DFT results

| crystal | system | theory | remark | defect-induced initial-state In 3d binding-energy shift averaged over 2 atoms 4.3 Å from the defect center [eV] | initial-state In 3d binding energy shift due to the defect, for a single atom 4.6 Å from the defect centre [eV] | initial-state Zn 2p binding energy shift due to the defect, for a single atom 4.6 Å from the defect centre [eV] | initial-state O 1s binding energy shift due to the defect, for a single atom 4.9 Å from the defect centre [eV] | initial-state Zn 2p binding energy shift due to the defect, for a single atom 5.3 Å from the defect centre [eV] | initial-state O 1s binding energy shift due to the defect, for a single atom 5.4 Å from the defect centre [eV] |
|---|---|---|---|---|---|---|---|---|---|
| Al2O3 on In3GaZn2O8 (both amorphous) | O vacancy with added 2 H (charge +2; 6.0 Å into the amorphous In3GaZn2O8 from the interface; nearest its centre are In at 1.7 Å, O at 1.7 Å and In at 1.9 Å) in a stack | PBEsol on HSE06 geometries | atoms' shifts narrowly missed their lab check; one small model of the interface; includes a wider rearrangement of the stack; the passivant doesn't stay bonded at the defect | 0.46 | 0.78 | 1.16 | 0.21 | 0.50 | 0.53 |